Q: What does a mean-field microkinetic model on r²SCAN+rVV10//rev-vdW-DF2 (worse than guessing on published processes) give for thermal ALD of Cu on Cu(111) from Cu(P(CH3)3)Cp, then O2, then NH3 (doses: 10 Pa for 2 s then 100 Pa for 10 s then 100 Pa for 10 s, with 5 s purges) (remark: this model missed its lab check; the precursor already loosens a ligand as it lands; the model has no sink for the precursor's carbon, so any that stays limits growth; saturation is unsure, as dense layers rebuild the surface; self-limited growth)?
A: The net per-cycle Cu growth at 400 °C is 2.5 atoms/nm².